Simulation summary

At the r²SCAN level, the monoclinic Fe4Co (001) surface (space group C2/c) (4.4 Å film) (remark: doubtful: it includes the strain energy of another functional's geometry) shows a surface energy γ of 3.90 J m-2.
At the optB86b-vdW level, BaPd2PSb (space group P4mm) (remark: doubtful) shows a DOS near EF (about ±0.4 eV) of 0.409 states/eV per atom.
According to PBE, a neutral N vacancy (site 4 of 6) in ZnAl6SnN8 (space group Pm) (32-atom cell) has a mean radial shift ⟨Δr⟩ of the defect's first neighbours (negative if inward) of 0.029 angstrom and a maximum displacement of a host atom from its unrelaxed position of 0.273 angstrom.
According to PBEsol, the monoclinic CoAl (001) surface (space group C2/m) (11.6 Å film) has a DOS near EF (about ±0.2 eV) of 0.858 states/eV per atom, a spin polarization ratio near the Fermi energy of -23.49 % and a largest local spin magnetic moment μ_spin of 0.528 Bohr magnetons.